Simulation summary

Q: What does r2SCAN ΔSCF on r2SCAN+rVV10 geometries give for an O atom (in HMgO; bonded to H and Mg, and to Zn of the surface) of the adsorbed product of the step O-Mg(C5H5)* + H2O → O-Mg(OH)* + CpH (earlier: MgCp2 binds at O-H and loses Cp as CpH) on amorphous InGaZnO₄ with 6.9 OH groups/nm² (coverage 0.86 per nm²) (remark: its lab check passed, but had no case like this; one small patch, and a learned potential made the glass; the surface is metastable, as it has a lower form; the product may have lower forms)?
A: The O 1s BE (vs. E_vac of the adsorbate-free surface, one-point calibration to experiment) is 536.11 eV, the O 1s CLS relative to the substrate component is 1.56 eV, the O 1s CLS in the initial-state approximation, relative to the substrate peak is -0.07 eV and the final-state contribution to the O 1s core-level shift relative to the substrate peak is 1.63 eV.

Q: What does HSE06 ΔSCF on r2SCAN+rVV10 geometries give for a surface O atom (bonded to Si, and to In of the adsorbate; 0.3 Å below the adsorbate-free surface's top heavy atom) beside the adsorbed product of the step O-InMe2* + H2O → O-InMe(OH)* + CH4 (earlier: InMe3 binds at O-H and loses Me as CH4) on α-cristobalite SiO₂(101) with 4.9 Q³ silanols/nm² (coverage 0.61 per nm²) (remark: its lab check passed, but had no case like this; the product may have lower forms)?
A: The O 1s BE (vs. E_vac of the adsorbate-free surface, one-point calibration to experiment) is 536.29 eV and the O 1s CLS relative to the substrate component is -1.67 eV.

Task: estimate the HSE06 ΔSCF on r2SCAN+rVV10 geometries result for an O atom (bonded to C and Si) of intact adsorbed SiPh(OMe)3 on (1̄11)-oriented monoclinic HfO₂ after surface hydroxylation (2.3 × 10¹⁴ terminal and 2.3 × 10¹⁴ bridging OH groups/cm²) (coverage 0.76 per nm²) (remark: its lab check passed, but had no case like this).
Answer: O 1s BE (vs. E_vac of the adsorbate-free surface, one-point calibration to experiment) 536.47 eV and O 1s CLS relative to the substrate component 1.27 eV

Q: What does r2SCAN ΔSCF on r2SCAN+rVV10 geometries give for a surface O atom (bonded to H and 2 Al, and to Al of the adsorbate; 0.1 Å above the adsorbate-free surface's top heavy atom) beside the adsorbed product of the step O-H* + O-AlMeCl* → (O)2AlCl* + CH4 (earlier: AlMe2Cl monomer binds at O-H and loses Me as CH4) on hydroxylated α-Al₂O₃(0001) surface with 15.3 bridging OH groups per nm² (coverage 0.73 per nm²) (remark: its lab check passed, but had no case like this; the product may have lower forms)?
A: The O 1s BE (vs. E_vac of the adsorbate-free surface, one-point calibration to experiment) is 537.29 eV, the O 1s CLS relative to the substrate component is 3.05 eV, the O 1s CLS in the initial-state approximation, relative to the substrate peak is 2.26 eV and the final-state contribution to the O 1s core-level shift relative to the substrate peak is 0.79 eV.

Task: estimate the PBEsol ΔSCF on r2SCAN+rVV10 geometries result for a surface O atom (bonded to 3 Ru, and to Ru of the adsorbate; 0.1 Å above the adsorbate-free surface's top heavy atom) beside the adsorbed product of the step Ru(EtCp)2 → Ru(EtCp)* + EtCp* on Ru(0001), with a quarter layer of O in hcp hollows (2×2) (coverage 0.99 per nm²) (remark: its lab check passed, but had no case like this; the product may have lower forms).
Answer: O 1s core-level binding energy relative to E_F (calibrated against one experimental peak) 530.82 eV

Q: What does PBEsol ΔSCF on r2SCAN+rVV10 geometries give for an O atom (bonded to C; one of 4 alike) of intact adsorbed Mo(CO)6 on bare NiAl (110) substrate (coverage 1.08 per nm²) (remark: its lab check passed, but had no case like this; at best metastable, as a reacted form is lower)?
A: The O 1s core-level binding energy relative to E_F (calibrated against one experimental peak) is 532.75 eV.

Task: estimate the LAK ΔSCF on r2SCAN geometries result for an O atom (bonded to 2 Hf at 2.08 to 2.14 Å and 1 Ti at 2.08 Å; 2.5 Å from the defect's centre; 2.0 Å into the monoclinic HfO2(010) from the electrode's outer plane) at an O vacancy (2.0 Å into the monoclinic HfO2(010) from the electrode's outer plane) in a stack of TiN(001)/m-HfO₂(010)/TiN(001) (+3.7 O/nm²) (remark: atoms' shifts narrowly missed their lab check; one small model of the interface; a lower structure may be missing; the oxide's binding energies are probably too high).
Answer: O 1s core-level binding energy referenced to E_F and calibrated against one experimental peak 530.45 eV

Task: estimate the PBEsol ΔSCF on r2SCAN+rVV10 geometries result for an O atom (in Cl3MoO; bonded to Mo, and to Ir of the surface) of reacted MoOCl4 (split into Cl3MoO (on Ir) and Cl (on Ir)) on adsorbate-free Ir(111) (coverage 0.98 per nm²) (remark: its lab check passed, but had no case like this; other products may be lower).
Answer: O 1s core-level binding energy relative to E_F (calibrated against one experimental peak) 530.39 eV